Calculated properties

the Boltzmann equation for a metal (on r2SCAN's electron-phonon coupling, with PBEsol's spin-orbit correction) run on TaW7 [P4/mmm] finished: electron mean free path λ at 300 K (r2SCAN, with any SOC correction) = 25.5 nm, ρ_ph(300 K) from r2SCAN with any SOC correction = 6.02 μΩ·cm, r2SCAN resistivity of a square wire of width 8 nm at 300 K, including any spin-orbit correction = 23.1 μΩ·cm, r2SCAN Drude scattering time τ of electrons at 300 K, including any SOC correction = 24.0 fs, ratio of the resistivity along the least conductive direction to that along the most conductive = 1.02, electron-phonon resistivity at 300 K along the direction of highest conductivity = 5.98 μΩ·cm
r2SCAN run on CdO5Si2 [Pbam] finished: volume per atom = 10 Å^3/atom
Boltzmann transport with scattering in proportion to the density of states (r2SCAN's bands fitted to HSE06's, with spin-orbit coupling) run on tetradymite (Bi2Te2S) [R-3m], temperature: 600, bands: hse06, doping: 20 finished: thermopower at 600 K for electron doping of 10²⁰ cm⁻³ in the DOS scattering model = -14 uV/K, S (p = 10²⁰ cm⁻³, T = 600 K, τ⁻¹ ∝ DOS) = 48 uV/K
r2SCAN+rVV10 run on Al5Se8 [F-43m] finished: density = 4.53 g/cm3, energy relative to the most stable decomposition products = 68 meV atom⁻¹, atomization energy per atom = 3.99 eV per atom, DOS at the Fermi level = 0.59 per eV per atom